At the OFR2 level, Bi2RuFeO6 (#123) shows a net spin moment of 0.6 μ_B/atom.